Computed values

formula, symmetry, system, method, result
BaTiO3, "Amm2, no. 38", -1% biaxial strain in the (001) plane, PET-OMAD-S (machine-learned potential), strain energy 2.729 meV atom⁻¹; avg. in-plane stress (+ = tension) -3.497 GPa
zinc-blende BeS, -, -0.75% uniaxial strain along [001], DFT-r2SCAN, strain energy 0.342 meV atom⁻¹; uniaxial tensile stress (negative in compression) -0.948 GPa
zinc-blende SiGe, "F-43m, no. 216", +2.25% shear strain between [110] and [001], Tersoff (force field), strain energy 2.340 meV atom⁻¹; shear stress 1.565 GPa
MgZn3O4, "Amm2, no. 38", -2.4% uniaxial strain along [010], rigid-ion Morse (force field), strain energy 2.197 meV atom⁻¹; uniaxial tensile stress (negative in compression) -2.577 GPa